Simulation summary

PBE predicts that LiCuO in I4/mmm (+2.25% shear strain between [110] and [001]) (remark: doubtful) has an electron effective mass of 0.68 mₑ.
PBEsol predicts that Cd5MgS5Se in P31m, trigonal has an electron effective mass of 0.14 mₑ.
PBEsol predicts that an ultrathin sheet of SnCdSe2 (+3% uniaxial strain along the shortest lattice vector) has an electron effective mass of 0.32 mₑ.
PBE gives MoSeTe in P-6m2, hexagonal an electron effective mass of 0.70 mₑ.
WC gives TiSiC2 in R3m (+2% biaxial strain in the (0001) plane, other dimensions held) (remark: doubtful) an electron effective mass of 0.99 mₑ.
LDA gives Pb3ZrTi2O9 in Pmm2, orthorhombic ((100)-plane biaxial strain: +3%) (remark: doubtful) an electron effective mass of 1.12 mₑ.
LDA predicts that Te2SiO6 in P2_1/c, monoclinic has an electron effective mass of 0.90 mₑ.
r2SCAN gives Li3Cu5O4 in C2, monoclinic an electron effective mass of 2.22 mₑ.
LDA predicts that TaSbO5 in I4mm, tetragonal has an electron effective mass of 0.94 mₑ.
PBE predicts that LiSrLaSn3O9 in P3m1, trigonal has an electron effective mass of 0.20 mₑ.
Measurements on unstrained C (diamond, Fd-3m) find an electron mass of 0.386 m_e (single crystal, conductivity, time-resolved cyclotron resonance). PBE+D3 predicts that diamond (carbon) ((001)-plane biaxial strain: -3%) has an electron effective mass of 0.40 mₑ.
PBE+D3(BJ) predicts that WMoSSe3 in Cm (remark: doubtful) has an electron effective mass of 0.56 mₑ.